Simulation summary

ordered Mg₀.₅Cd₀.₅SnF₆ in I4/mmm | PET-MAD-S 1.6+D3(BJ) (machine-learned potential) | mean atomic volume: 17.5 Å^3/atom
MnGa₃ in Fmmm | SevenNet-0 (machine-learned potential) | mean atomic volume: 15.4 Å^3/atom
Zn₃V₂O₈ in R-3m | r²SCAN+D3(BJ)-ATM | mean atomic volume: 10.9 Å^3/atom
ordered ZrNBr₀.₅I₀.₅ in Pmm2 | rev-vdW-DF2 | mean atomic volume: 23.0 Å^3/atom
Ho2Fe6BC3 in P-6m2 | PBEsol | mean atomic volume: 10.0 Å^3/atom
Mn₅Ge₃ in Im-3m | PBEsol | mean atomic volume: 11.6 Å^3/atom
ordered InAs₀.₂₅P₀.₁₂₅Sb₀.₆₂₅ in Cm | PET-MAD-S 1.6+D3(BJ) (machine-learned potential) | mean atomic volume: 31.5 Å^3/atom
Al₅N₂PSb₂ in Imm2 | PBEsol | mean atomic volume: 16.8 Å^3/atom
Rb₂GeClIBr₂ in Immm | PET-MAD-S 1.6 (machine-learned potential) | mean atomic volume: 37.9 Å^3/atom
MnFe₂Ni₂ in C2/m | r2SCAN (remark: doubtful) | mean atomic volume: 11.8 Å^3/atom
TaNbCo₃Al₃ in P4mm | PBEsol | mean atomic volume: 13.6 Å^3/atom
Hf₄Ir₄Co₄Zn₃In in P-43m | PET-OMat-S (machine-learned potential) | mean atomic volume: 15.2 Å^3/atom
BaCo₂Ga₅ in Immm | MACE-MPA-0 (machine-learned potential) | mean atomic volume: 18.9 Å^3/atom
Hf₃Co in Cmcm | PBEsol | mean atomic volume: 18.5 Å^3/atom
FePtNi2 in I-4m2 | r²SCAN+rVV10 | mean atomic volume: 12.1 Å^3/atom
ordered P₂Se₂.₇₅S₀.₂₅ in P1 | HSE06+D3 | mean atomic volume: 26.3 Å^3/atom
Ta2Ni3Al in P63/mmc | MACE-MPA-0 (machine-learned potential) | mean atomic volume: 13.5 Å^3/atom
Ti₂Ag₃ in P4/nmm | SevenNet-0 (machine-learned potential) | mean atomic volume: 17.6 Å^3/atom
KTlInTiCl6 in R3 | PBEsol | mean atomic volume: 28.6 Å^3/atom
BaMgLaBiO₅ in Imm2 | PBEsol | mean atomic volume: 15.0 Å^3/atom
ordered Sc₄Pt₃Sn₀.₅Ge₀.₅ in Fmm2 | PBEsol | mean atomic volume: 18.7 Å^3/atom
BaSr₂Y₃Ag₃In₃ in Imm2 | PET-OMAD-S (machine-learned potential) | mean atomic volume: 27.7 Å^3/atom
AgCdGaTe2Se in Cc | PET-OMat-S (machine-learned potential) | mean atomic volume: 31.2 Å^3/atom
BeZnS2 in Pmn21 | PBEsol+D3 | mean atomic volume: 16.2 Å^3/atom